Relaxed structures from a DFT study of N on O's site near the interface of amorphous Al2O3 on amorphous InGa3Zn2O8

They can include metastable forms and reference structures, such as a clean host or a free molecule. Learned potentials proposed many of the starting structures, and made any amorphous part.

A periodic cell (Al104Ga60In20NO315Zn40, charge +5), relaxed in HSE06:
540
Lattice="11 11 0 -11 11 0 0 0 25.3497" pbc="T T T"
O -3.135 9.362 0.196
O 7.848 9.379 0.214
Ga -2.688 14.927 0.156
Ga -2.664 3.91 0.251
O 5.485 7.14 0.335
O 0.28 9.891 0.279
O 0.271 20.917 0.273
In 2.508 3.871 0.36
In 2.524 14.901 0.41
O -5.36 7.192 0.704
Zn -3.516 11.285 0.664
Zn 7.458 11.306 0.662
Zn -7.421 11.682 0.674
Zn 3.575 11.706 0.697
Ga 3.465 7.299 0.93
Ga -1.421 9.086 0.906
Ga -5.471 16.228 0.884
Ga -1.425 20.113 0.92
Ga 5.533 16.252 0.952
O -2.109 16.501 1.046
Ga 3.407 18.342 0.978
O 3.676 5.432 1.074
O -2.06 5.489 1.095
O 1.551 7.714 1.139
O -5.143 14.215 1.141
O 3.677 16.48 1.105
In -0.018 6.194 1.228
O 5.783 14.21 1.222
In -0.06 17.191 1.198
O 1.491 18.714 1.164
O -2.015 13.872 1.532
O -2.02 2.86 1.624
Zn -0.069 13.887 1.638
O 0.352 1.017 1.729
Zn -0.075 2.897 1.661
O -7.722 10.126 1.742
O 0.353 12.002 1.719
O -7.991 13.323 1.659
O 2.952 13.32 1.708
O 3.285 10.177 1.821
Zn 1.47 9.646 1.87
Zn -9.563 9.704 1.877
O -2.014 10.525 2.142
O 8.976 10.555 2.132
O -4.704 11.37 2.199
O 6.262 11.369 2.217
O 0.731 4.495 2.327
O -1.132 7.79 2.296
O -1.13 18.803 2.313
O 0.691 15.505 2.356
Ga -4.933 13.123 2.574
Ga 6.04 13.115 2.636
Zn -2.732 17.471 2.644
Zn -2.713 6.399 2.739
O -7.069 7.832 2.729
O 3.996 7.796 2.69
O -5.001 16.577 2.695
O -5.013 5.524 2.788
O 7.198 8.047 2.949
O -3.741 8.008 3.105
Ga -0.682 11.368 3.095
Ga 10.286 11.411 3.109
Zn -2.332 14.756 3.151
Zn -2.311 3.673 3.308
Ga -5.385 7.309 3.277
Ga 5.628 7.311 3.404
Ga -7.138 9.924 3.447
Ga -8.158 13.06 3.443
Ga 3.89 9.935 3.509
In -3.693 10.012 3.471
In 7.302 10.024 3.452
Ga 2.815 13.008 3.488
O 0.394 9.829 3.573
O 0.37 20.863 3.571
O 0.935 6.754 3.833
O -6.315 13.586 3.817
Zn -6.221 15.629 3.832
Ga -0.318 8.079 3.934
O -3.68 13.496 3.886
O 4.64 13.555 3.89
Zn 4.799 15.586 3.929
O 0.971 17.762 3.927
Ga -0.28 19.101 3.937
O 7.267 13.465 3.962
Ga 1.254 4.851 4.054
O -8.107 11.404 4.133
Ga 1.25 15.86 4.071
Zn 2.799 7.133 4.171
O -2.263 16.312 4.173
O -1.002 1.846 4.278
O -2.326 5.259 4.308
O 2.908 11.382 4.273
O -0.93 12.796 4.263
Zn 2.833 18.162 4.281
O 5.459 9.703 4.423
O -5.569 9.798 4.39
O 1.754 2.98 4.565
O 3.106 5.236 4.564
O 1.754 13.966 4.609
O 3.106 16.214 4.671
O 3.024 8.86 4.978
O -8.047 8.958 4.995
O -2.378 10.692 4.98
O 8.594 10.685 4.965
O -5.894 7.253 5.107
Zn 1.587 10.194 5.085
Zn -9.405 10.384 5.077
Ga -2.639 12.557 5.119
O 5.268 7.154 5.231
Ga 8.308 12.533 5.21
Ga -5.475 13.514 5.506
O -5.036 15.316 5.535
O -0.881 8.126 5.645
Ga 5.454 13.454 5.589
O -0.925 19.066 5.628
O 5.895 15.247 5.69
Zn -0.288 2.957 5.842
O 0.523 4.767 5.802
Zn -0.138 13.847 5.79
O 0.542 15.72 5.834
Ga -6.406 8.888 5.932
Ga 4.641 8.776 5.982
In -3.115 16.003 6.035
O 6.634 12.174 6.135
O -4.279 12.254 6.116
In -3.14 5.005 6.24
O -2.177 13.924 6.398
Zn 4.876 16.911 6.392
O -2.229 2.884 6.487
In 2.431 3.882 6.467
Zn 4.876 5.768 6.515
In 2.483 14.979 6.505
Zn -0.192 17.39 6.547
Zn -0.145 6.453 6.637
In -1.823 9.632 6.733
In 9.142 9.591 6.695
O -6.886 13.503 6.702
O 0.626 21.335 6.69
O 3.989 13.334 6.806
O 1.091 10.444 6.876
O 4.536 10.395 7.018
O -6.436 10.492 6.961
Zn 2.335 11.864 7.247
O 7.121 9.159 7.273
O -3.805 9.288 7.321
Ga 6.331 10.804 7.343
Ga -4.684 10.88 7.313
O -1.841 16.845 7.338
O 0.975 2.507 7.433
O -1.742 5.818 7.48
O 1.141 13.47 7.453
O 1.355 18.093 7.535
O -4.619 6.099 7.613
O 1.37 7.229 7.589
O 3.511 5.115 7.671
O -6.719 8.108 7.748
Zn -9.453 11.649 7.743
O 3.707 16.121 7.734
O 4.318 7.995 7.796
O -4.611 16.778 7.798
Ga 0.909 19.808 7.767
Ga 1.075 8.952 7.985
O 8.911 11.277 8.052
O -1.854 11.365 8.153
In -2.848 13.232 8.287
O -0.75 8.937 8.435
Ga -6.498 12.971 8.399
Ga 4.592 12.957 8.548
In 8.102 13.213 8.461
O -0.83 19.927 8.492
Ga -7.089 9.843 8.649
Zn 2.903 6.668 8.679
Ga 3.982 9.715 8.725
O 6.212 12.112 8.722
O -4.778 12.235 8.657
Zn 2.983 17.785 8.651
In 6.239 7.752 8.781
In -4.767 7.889 8.775
O -8.9 9.569 8.897
O -7.793 11.803 8.877
Ga 5.537 15.907 8.896
O -3.82 4.015 8.95
O 3.328 11.722 8.966
Zn -2.09 16.243 9.093
Ga 0.412 2.768 9.207
Zn -2.105 5.114 9.218
Ga 0.497 13.653 9.178
Ga -5.294 15.757 9.22
O 2.255 9.405 9.325
O -1.212 14.258 9.295
O -1.313 3.237 9.524
O -3.625 14.897 9.509
O -5.491 9.752 9.628
O 0.302 0.901 9.684
Ga -1.443 7.869 9.733
O 5.532 9.598 9.747
Ga 9.661 10.938 9.745
O -6.423 14.302 9.669
O 4.597 14.375 9.675
O 1.661 3.95 9.873
O -6.08 6.354 9.915
O -3.153 7.275 9.934
Ga -1.297 11.036 9.909
O -3.102 18.253 9.916
Ga -1.404 18.938 9.918
O 4.98 6.246 10.025
O 1.601 14.935 9.987
O 0.332 12.036 10.248
Zn -9.031 11.095 10.346
O -0.767 17.259 10.255
O -0.796 6.286 10.359
Zn 2.276 11.109 10.512
Zn -4.662 11.288 10.539
O 8.29 12.001 10.55
Zn 6.377 11.202 10.585
O -2.728 12.047 10.655
O 2.329 17.985 10.703
Ga 3.13 3.316 10.837
O 2.334 6.894 10.788
Ga 3.2 14.416 10.838
O -1.249 9.406 10.912
O -1.173 20.487 10.995
In 0.891 16.536 11.139
In 0.837 5.413 11.226
In -2.263 14.016 11.196
O -7.997 9.849 11.344
O -8.531 12.75 11.574
O 2.576 12.866 11.583
In -1.827 2.585 11.663
Zn -3.243 6.264 11.686
Zn -3.263 17.466 11.72
Ga 4.351 17.48 11.689
Ga 4.32 6.372 11.758
O -0.031 3.587 12.024
Ga 2.253 8.303 12.043
O 2.816 10.011 11.994
O 3.524 15.767 12.043
Ga 2.23 19.379 11.994
O -2.808 4.435 12.134
O 3.563 4.627 12.063
O 5.404 11.853 12.121
O -5.651 12.025 12.062
O -0.357 14.269 12.082
Ga 0.879 12.905 12.208
O -2.797 15.676 12.233
O -4.968 6.944 12.354
O 5.992 6.966 12.417
Zn -7.304 11.179 12.545
Ga -1.129 8.724 12.613
O -0.686 1.096 12.849
O -0.107 11.232 12.817
Ga -1.153 20.137 12.844
Ga 1.106 1.513 12.873
O 0.583 19.236 12.946
O -7.487 7.531 13.041
O -2.58 18.954 12.959
O 3.5 7.411 13.101
O -2.517 7.677 13.058
O 0.607 8.238 13.057
Zn 4.371 10.352 13.083
O 0.511 16.507 13.198
O 0.738 5.613 13.361
Ga 6.185 12.839 13.404
Ga -4.85 12.862 13.431
Ga -4.312 8.188 13.555
Ga 6.682 8.197 13.601
O -9.005 11.025 13.553
O 8.038 13.112 13.643
O -3.006 13.161 13.588
O 5.993 14.64 13.644
Al 0.087 4.045 13.748
O -5.029 14.683 13.67
Zn 4.182 15.206 13.733
Al -3.182 4.065 13.823
Zn 4.093 4.186 13.823
O -4.386 9.982 13.81
N -0.864 11.212 13.79
Al 0.017 14.933 13.803
Al -3.247 15.127 13.83
O 6.224 9.969 13.874
O 1.081 13.511 13.949
O -1.381 10.114 14.013
O 1.311 2.832 14.098
Al 0.635 17.953 14.21
Al 0.774 7.003 14.377
O 9.705 10.034 14.439
O -1.451 4.089 14.626
Ga 9.418 11.952 14.596
O -1.539 14.777 14.68
O -3.541 5.547 14.816
O 3.39 9.37 14.771
O -3.478 16.612 14.817
Al -7.286 7.496 14.881
Al 3.787 7.574 14.969
O 4.196 16.694 15.048
O 4.225 5.724 15.13
O -5.176 7.579 15.142
O -7.575 9.297 15.14
O -5.451 12.337 15.14
O 5.451 12.362 15.113
Ga -1.951 12.737 15.119
O 5.798 7.591 15.177
Al -8.932 10.464 15.206
O 2.043 17.736 15.18
Al -4.525 10.789 15.333
O -0.706 18.246 15.287
O 2.137 6.845 15.414
O -0.602 7.164 15.447
Al 6.349 10.847 15.427
O 3.228 14.399 15.421
O 3.342 3.43 15.534
Al -5.138 5.778 15.682
Al -2.209 6.375 15.699
Al 2.257 10.235 15.715
Al 1.49 13.465 15.717
O 0.782 15.272 15.706
Al -5.095 16.765 15.684
Al 2.524 16.107 15.818
Al -2.272 17.535 15.808
O -0.475 1.912 15.875
Al 1.479 2.522 15.868
O 7.987 11.347 15.895
Al -1.001 19.992 15.927
Al 2.602 5.132 15.952
O -2.931 11.357 15.963
O 2.3 11.933 15.952
O 0.707 20.634 16.038
O 0.925 4.29 16.133
O -8.681 11.974 16.057
O -2.698 19.266 16.111
O -2.621 8.152 16.17
O 0.645 9.552 16.177
O -0.381 12.979 16.181
Al -6.182 13.672 16.204
Al 4.747 13.689 16.163
Al -1.197 3.524 16.419
Al -0.913 8.664 16.415
Al -0.901 14.75 16.481
O -5.09 15.081 16.491
O 5.79 15.101 16.507
O -5.201 9.743 16.551
O 5.691 9.763 16.609
Al 6.65 8.229 16.75
Al -4.32 8.176 16.79
Al -6.876 9.318 16.804
O -2.805 13.754 16.886
O -1.926 16.171 16.915
O -2.001 5.134 16.965
O -6.976 7.587 16.97
O 8.106 13.83 16.954
O 4.068 7.687 17.126
O -4.282 6.339 17.219
O -4.177 17.36 17.177
Al -3.552 15.33 17.343
Al -3.67 4.369 17.391
O 2.873 10.131 17.441
Al 7.996 12.164 17.493
O -8.081 10.186 17.613
Al -3.024 12.131 17.598
O 2.586 16.264 17.56
O 2.735 5.261 17.701
Al 4.385 9.306 17.679
O -6.607 12.906 17.687
O 4.35 12.904 17.663
O 1.642 13.604 17.718
O 1.611 2.512 17.822
Al 1.184 20.599 17.778
Al -8.253 12.004 17.93
Al 2.72 12.085 17.932
Al 1.19 9.545 17.999
Al 2.892 17.925 18.143
O -0.731 20.089 18.11
O -0.638 3.429 18.216
Al 1.246 4.306 18.248
O -0.716 9.029 18.244
O 1.467 18.938 18.247
Al 2.967 6.898 18.264
O -0.565 14.52 18.266
O 1.493 7.878 18.379
O -4.418 11.519 18.408
O 6.59 11.575 18.374
O 9.45 11.798 18.43
Al -0.009 12.803 18.412
Al 1.306 15.326 18.447
O -4.041 8.48 18.524
O 6.872 8.499 18.496
O 0.994 11.23 18.522
O -1.552 11.779 18.486
Al -0.003 1.78 18.555
O 0.187 5.688 18.588
O -10.043 11.177 18.599
O 0.215 16.727 18.618
Al -3.664 17.818 18.936
Al -1.461 4.992 18.978
Al -3.677 6.762 18.983
Al -1.441 16.058 19.028
Al -0.166 18.434 18.983
O -3.428 4.723 19.114
O -1.929 6.802 19.136
Al -0.177 7.321 19.102
O -3.346 15.655 19.059
O -1.929 17.841 19.086
Al -5.803 12.456 19.238
Al 5.204 12.476 19.235
Al 9.583 10.266 19.329
O 4.684 9.46 19.384
Al -1.469 10.268 19.41
O -6.288 9.29 19.553
Al -4.569 9.907 19.57
Al 6.461 9.95 19.588
O -7.548 11.884 19.676
O 3.413 11.857 19.653
O 3.53 17.726 19.751
O 3.637 6.751 19.888
O 1.933 4.239 20.066
O 6.127 6.318 20.107
O -4.981 6.38 20.119
O -4.917 13.791 20.136
O 2.001 15.229 20.108
O 8.108 10.18 20.225
O 0.569 12.921 20.169
O 6.02 13.827 20.178
O 0.532 1.868 20.266
O -2.931 10.157 20.279
O 2.097 9.7 20.45
Al -9.923 11.127 20.483
Al 1.09 11.203 20.451
Al -4.715 15.564 20.496
Al 6.198 15.626 20.55
Al -6.062 7.78 20.563
O -8.83 9.708 20.607
O 5.715 11.378 20.649
O -1.109 4.678 20.708
Al -7.15 10.41 20.679
Al 3.822 10.353 20.729
O -5.276 11.36 20.669
O -1.129 15.704 20.725
O 0.252 18.471 20.703
Al 3.034 5.405 20.842
O 0.237 7.421 20.791
O -0.438 10.335 20.773
O -0.458 21.293 20.773
Al 3.035 16.482 20.876
Al 5.08 7.515 20.963
Al 1.394 2.999 21.225
O 6.35 8.786 21.227
O -4.651 8.694 21.345
Al 1.373 14.01 21.251
O 4.47 4.495 21.375
O 4.457 15.57 21.422
Al 1.795 8.15 21.526
Al -4.322 12.685 21.492
Al 6.671 12.705 21.527
Al 1.785 19.143 21.547
Al 0.186 5.737 21.619
Al 0.126 16.82 21.591
O 3.69 8.48 21.804
O 1.97 6.277 21.95
O -7.315 8.174 21.85
Al -3.284 9.566 21.914
Al 7.72 9.675 21.881
O -2.655 13.301 21.945
O 8.331 13.373 21.934
O -3.749 4.864 22.04
O -3.723 15.816 22.01
O 1.885 17.251 21.954
Al -2.087 4.189 22.108
Al -2.055 15.141 22.141
O 1.11 11.422 22.237
O -8.237 13.38 22.218
O -9.926 11.388 22.277
O 2.748 13.459 22.266
O 0.592 3.999 22.407
O 0.496 14.974 22.396
O -7.033 10.875 22.502
O 3.96 10.976 22.501
Al -0.274 10.187 22.585
Al -6.779 14.27 22.615
Al -0.303 21.2 22.595
O 5.204 6.719 22.738
O -1.794 9.017 22.698
Al 4.216 14.346 22.671
O -1.839 20.097 22.728
O -3.799 11.096 22.834
O 7.154 11.172 22.775
O -5.303 13.334 22.831
O -1.12 17.03 22.829
O -1.104 5.914 22.869
O 5.679 13.372 22.869
O 0.926 8.857 23.022
Al -8.453 11.779 23.04
O 0.873 19.826 23.042
Al 2.545 11.852 23.06
Al -4.375 16.831 23.311
Al -4.368 5.761 23.438
O -5.922 6.413 23.415
Al 4.278 8.085 23.43
Al -1.654 7.429 23.539
Al -6.727 7.921 23.468
Al -5.55 10.82 23.502
Al 5.459 10.953 23.485
Al -2.44 12.387 23.466
Al 8.694 12.665 23.538
Al -1.669 18.5 23.534
O -1.678 3.573 23.907
O -0.956 11.468 23.858
O 10.047 11.55 23.894
O -1.685 14.696 23.911
O -3.384 18.176 23.912
O -3.346 7.115 23.974
O -5.49 9.129 24.044
O 5.523 9.237 24.003
Al 0.08 3.997 24.057
Al 0.078 14.961 24.066
O -6.885 14.468 24.367
O 4.106 14.47 24.429
O 2.973 8.021 24.575
O -8.038 8.064 24.633
O 2.151 11.538 24.706
O -8.85 11.567 24.7
Al -5.247 13.559 24.733
O -4.374 15.662 24.706
O -4.31 4.583 24.821
Al 1.129 8.396 24.761
O -3.431 12.918 24.84
Al 5.756 13.607 24.797
Al 1.113 19.415 24.782
O -5.812 11.828 24.925
O 7.566 12.948 24.889
O 0.961 5.179 24.994
O -0.643 7.707 24.967
Al -4.339 8.185 25.025
Al 6.656 8.254 24.97
O 5.188 11.869 24.964
O 0.954 16.142 25.014
O -0.689 18.736 24.992
O 0.593 2.634 25.07
O 0.579 13.589 25.054
Al 0.446 0.777 25.223
Al 0.447 11.748 25.228
